Simulation summary

Within r²SCAN+rVV10, Pt on the Ru site in tetragonal MgRu2B2 (magnesium ruthenium boride) (space group No. 127) (1 in 12) is found to have a DOS near EF (about ±0.4 eV) of 0.326 states/eV per atom.
monoclinic AgSb (silver antimonide) (space group No. 11) was studied in r2SCAN, where its DOS near EF (about ±0.4 eV) equals 0.422 states/eV per atom.
Within LDA, Si5GeC4 (space group Imm2) is found to have a DOS near EF (about ±0.4 eV) of 0.096 states/eV per atom and a formation energy referenced to the Imm2 phases of Ge3C2 and Si3C2 of -75.60 meV atom⁻¹.
Within WC, Sc5SiS4 (space group I4/m) is found to have a DOS near EF (about ±0.4 eV) of 0.432 states/eV per atom.